Simulation summary

crystal, functional, remark, thermodynamic energy threshold E_thr at 0 K [eV]
the gas-phase dissociative electron attachment e⁻ + PO2Br → PO2 + Br⁻, ωB97M-V//ωB97X-D3(BJ), not checked against measurements, -0.47
dissociative electron attachment to gas-phase ZrF4(PH3) yielding ZrF3(PH3)⁻ + F, PBE0-D3(BJ)//ωB97X-D3(BJ), not checked against measurements; a ground state's spin is unsure, 5.94
dissociative electron attachment to gas-phase SnCl2Br2 yielding SnCl2Br⁻ + Br, ωB97M-V//ωB97X-D3(BJ), not checked against measurements, -1.13
the gas-phase dissociative ionization e⁻ + AlF(OH)2 → AlF(OH) + OH⁺ + 2 e⁻, PBE0-D3(BJ)//ωB97X-D3(BJ), not checked against measurements, 18.19
gas-phase dissociative ionization e⁻ + Hf(NMe2)2(OH) → Hf(NMe2)(OH)⁺ + NMe2 + 2 e⁻, ωB97M-V//ωB97X-D3(BJ), not checked against measurements, 9.80
the gas-phase ion-pair formation e⁻ + IrCl2(OH) → IrCl2⁺ + OH⁻ + e⁻, PBE0-D3(BJ)//ωB97X-D3(BJ), not checked against measurements; a ground state's spin is unsure, 10.77
gas-phase ion-pair formation e⁻ + Zr(CH2Ph)Cl3 → Zr(CH2Ph)Cl2⁺ (rearranged) + Cl⁻ + e⁻, ωB97M-V//ωB97X-D3(BJ), not checked against measurements, 7.05
gas-phase dissociative electron attachment e⁻ + AlHEt → AlEt + H⁻, r2SCAN-D4//ωB97X-D3(BJ), not checked against measurements, 1.57
"gas-phase electron–HOF collision process yielding the OH⁺ fragment ion, a neutral F atom and 2 free electrons", PBE0-D3(BJ)//ωB97X-D3(BJ), not checked against measurements, 14.90
gas-phase dissociative electron attachment e⁻ + GaMe2(OSiMe3) → GaMe2⁻ + OSiMe3, PBE0-D3(BJ)//ωB97X-D3(BJ), not checked against measurements, 3.79
gas-phase dissociative electron attachment e⁻ + HfI(NMe2)3 → HfI(NMe2)2⁻ + NMe2, PBE0-D3(BJ)//ωB97X-D3(BJ), not checked against measurements, 3.71
GaHBr + H⁻ channel of DEA to gaseous GaH2Br, B2GP-PLYP-D3(BJ)//ωB97X-D3(BJ), not checked against measurements, 2.70
the gas-phase dissociative electron attachment e⁻ + Al(NH2)3 → Al(NH2)2⁻ + NH2, CCSD(T)//ωB97X-D3(BJ), not checked against measurements, 3.51
gas-phase electron-impact dissociative ionization TiH2Cl2 + e⁻ → Cl⁺ + TiH2Cl + 2e⁻, PBE0-D3(BJ)//ωB97X-D3(BJ), not checked against measurements, 17.28
"gas-phase dissociative attachment (e + BCl3(OH2) → Cl + BCl2(OH2)⁻, anion made up of weakly associated fragments)", ωB97M-V//ωB97X-D3(BJ), not checked against measurements, 3.41
gas-phase ion-pair formation e⁻ + IrCp(CO)(PMe3) → Ir(CO)(PMe3)⁺ + Cp⁻ + e⁻, r2SCAN-D4//ωB97X-D3(BJ), not checked against measurements, 8.85